Computed values

## NbV2In in Fm-3m
DFT (PBEsol) results
volume: 16.1 Å³ per atom